Computed values

DFT (PBE) gives BiTiO3 [Pm-3m] a DOS within ~0.2 eV of EF of 0.481 states/eV per atom.